Calculated properties

According to rev-vdW-DF2, Ru(EtCp) adsorbed on Al/Ru-terminated RuAl(110) has a d$_{min}$(Ru_ads-Ru_surf) of 2.39 Å, a shortest interfacial Ru–Al bond, adsorbate Ru to surface Al of 2.67 Å, a max. C-C bond length (adsorbate) of 1.52 Å and a d$_{max}$(Ru-C) within the adsorbate of 2.28 Å.